When an O atom (of a hydroxyl; neighbours In at 2.09 Å (which has 5 O), Zn at 2.09 Å (4 O), In at 2.27 Å (6 O); H at 1.001 Å; 1.0 Å from the defect) at interstitial H (charge +1; as a hydroxyl; nearest metals In at 2.4 Å, In at 2.7 Å, Zn at 2.8 Å, Ga at 2.8 Å and In at 2.9 Å) in amorphous InGaZnO4 (smeared by 1 eV, energy axis anchored to the peak position measured for ZnO) is calculated with LAK with a full core hole on r²SCAN geometries (remark: not checked against measurements; a learned potential made the glass), the O K-edge σ_abs at peak 1 of 4 is 1.07 Mb, the O K-edge XANES peak height (absolute cross section, 2nd of 4 peaks) is 1.06 Mb, the maximum cross-section of the 3rd of 4 peaks in the O K-edge absorption spectrum is 0.58 Mb and the cross section at the 4th of 4 maxima in the O K-edge XANES is 0.38 Mb. When an O atom (neighbours Zn at 1.97 Å (which has 4 O), Zn at 2.00 Å (4 O), Zn at 2.07 Å (4 O), In at 2.09 Å (5 O)) in amorphous In-Ga-Zn oxide (In:Ga:Zn = 1:3:2) (defect-free, quenched sample 4, 1 eV broadening, energy scale calibrated to ZnO's measured peak) is calculated with r²SCAN with a full core hole (remark: not checked against measurements; a learned potential made the glass), the O K-edge σ_abs at peak 1 of 3 is 0.97 Mb, the O K-edge XANES peak height (absolute cross section, 2nd of 3 peaks) is 0.99 Mb and the maximum cross-section of the 3rd of 3 peaks in the O K-edge absorption spectrum is 0.41 Mb. We ran LAK with a full core hole on r²SCAN geometries on an O atom (neighbours Ga at 1.85 Å (which has 4 O), Ga at 1.93 Å (5 O), In at 2.23 Å (5 O); 2.57 Å from the defect) at an O vacancy (charge 0; the missing O was bonded to 1 In, 1 Ga and 1 Zn; nearest metals Zn at 1.7 Å, In at 1.8 Å, Ga at 2.4 Å, Zn at 2.9 Å and In at 3.2 Å) in amorphous indium gallium zinc oxide with an atomic ratio of In:Ga:Zn = 2:1:2 (smeared by 1 eV, energy axis anchored to the peak position measured for ZnO) (remark: not checked against measurements; a learned potential made the glass) and found that its O K-edge σ_abs at peak 1 of 3 is 1.16 Mb, its O K-edge XANES peak height (absolute cross section, 2nd of 3 peaks) is 0.73 Mb and its maximum cross-section of the 3rd of 3 peaks in the O K-edge absorption spectrum is 0.49 Mb. When an O atom (neighbours Zn at 2.04 Å (which has 5 O), In at 2.08 Å (5 O), In at 2.09 Å (6 O)) in amorphous indium gallium zinc oxide with an atomic ratio of In:Ga:Zn = 10:1:1 (sample from quench run 3, no defects, structurally rearranged to lower energy, line broadening of 1 eV, absolute energy scale set by the measured peak of ZnO) is calculated with r²SCAN with a full core hole (remark: not checked against measurements; a learned potential made the glass), the O K-edge σ_abs at peak 1 of 3 is 0.67 Mb, the O K-edge XANES peak height (absolute cross section, 2nd of 3 peaks) is 0.78 Mb and the maximum cross-section of the 3rd of 3 peaks in the O K-edge absorption spectrum is 0.73 Mb. We ran LAK with a full core hole on r²SCAN geometries on an O atom (neighbours In at 2.08 Å (which has 5 O), In at 2.10 Å (5 O), In at 2.16 Å (5 O)) in amorphous indium gallium zinc oxide with an atomic ratio of In:Ga:Zn = 3:1:2 (quenched structure 1, no defects, broadening of 1 eV, energy axis shifted so the ZnO peak matches experiment) (remark: not checked against measurements; a learned potential made the glass) and found that its O K-edge σ_abs at peak 1 of 3 is 1.04 Mb, its O K-edge XANES peak height (absolute cross section, 2nd of 3 peaks) is 0.39 Mb and its maximum cross-section of the 3rd of 3 peaks in the O K-edge absorption spectrum is 0.70 Mb. We ran r²SCAN with a full core hole on an O atom (neighbours Ga at 1.85 Å (which has 5 O), Ga at 1.87 Å (4 O), Ga at 1.92 Å (5 O)) in amorphous Ga2O3 (defect-free, quenched sample 3, 1 eV broadening, energy scale calibrated to ZnO's measured peak) (remark: not checked against measurements; a learned potential made the glass) and found that its O K-edge σ_abs at peak 1 of 3 is 1.37 Mb, its O K-edge XANES peak height (absolute cross section, 2nd of 3 peaks) is 0.61 Mb and its maximum cross-section of the 3rd of 3 peaks in the O K-edge absorption spectrum is 0.65 Mb. We ran LAK with a full core hole on r²SCAN geometries on an O atom (neighbours Ga at 1.91 Å (which has 4 O), Zn at 2.04 Å (4 O), In at 2.14 Å (5 O), In at 2.21 Å (6 O); 3.8 Å from the defect) at an O vacancy (charge +2; the missing O was bonded to 2 In, 1 Ga and 1 Zn; nearest metals Ga at 2.3 Å, In at 2.3 Å, In at 2.5 Å, Zn at 2.7 Å and In at 3.6 Å) in amorphous In-Ga-Zn oxide (In:Ga:Zn = 4:1:1) (1 eV broadening, energy scale calibrated to ZnO's measured peak) (remark: not checked against measurements; a learned potential made the glass; includes a lasting rearrangement of the glass) and found that its O K-edge σ_abs at peak 1 of 3 is 1.19 Mb, its O K-edge XANES peak height (absolute cross section, 2nd of 3 peaks) is 0.61 Mb and its maximum cross-section of the 3rd of 3 peaks in the O K-edge absorption spectrum is 0.47 Mb. We ran r²SCAN with half a core hole on an O atom (neighbours Ga at 1.85 Å (which has 4 O), In at 2.10 Å (5 O), In at 2.19 Å (6 O)) in amorphous indium gallium zinc oxide with an atomic ratio of In:Ga:Zn = 3:1:1 (quenched structure 2, no defects, broadening of 1 eV, energy axis shifted so the ZnO peak matches experiment) (remark: not checked against measurements; a learned potential made the glass) and found that its O K-edge σ_abs at peak 1 of 2 is 1.18 Mb and its O K-edge XANES peak height (absolute cross section, 2nd of 2 peaks) is 0.89 Mb. We ran r²SCAN with a full core hole on an O atom (neighbours Zn at 1.99 Å (which has 4 O), Zn at 2.01 Å (4 O), Zn at 2.11 Å (4 O), In at 2.18 Å (6 O)) in amorphous In-Ga-Zn oxide (In:Ga:Zn = 1:1:4) (defect-free, quenched sample 4, 1 eV broadening, energy scale calibrated to ZnO's measured peak) (remark: not checked against measurements; a learned potential made the glass) and found that its O K-edge σ_abs at peak 1 of 2 is 1.11 Mb and its O K-edge XANES peak height (absolute cross section, 2nd of 2 peaks) is 0.40 Mb. We ran LAK with a full core hole on r²SCAN geometries on an O atom (neighbours In at 2.05 Å (which has 5 O), In at 2.10 Å (6 O), In at 2.12 Å (6 O)) in amorphous indium gallium zinc oxide with an atomic ratio of In:Ga:Zn = 5:1:3 (quenched structure 3, no defects, broadening of 1 eV, energy axis shifted so the ZnO peak matches experiment) (remark: not checked against measurements; a learned potential made the glass) and found that its O K-edge σ_abs at peak 1 of 3 is 0.89 Mb, its O K-edge XANES peak height (absolute cross section, 2nd of 3 peaks) is 0.78 Mb and its maximum cross-section of the 3rd of 3 peaks in the O K-edge absorption spectrum is 0.68 Mb.